First-principles data

[HISS] monoclinic HfO2 (P21/c), V_Hf center, M_tot = 0 μ_B at q = -2, M_tot = 1 μ_B at q = -3, metastable state at q = -3 (remark: one charge is never the lowest (negative U); a lower electronic state was found; the carrier changes its orbital on the way; one vibration describes it poorly; the host also self-traps holes; such barriers missed their lab check, and real ones can be far lower): classical barrier for hole capture at charge state -3 (configuration-coordinate diagram) = 0.54 eV, activation barrier for capture of a hole at charge -3, Marcus model = 0.11 eV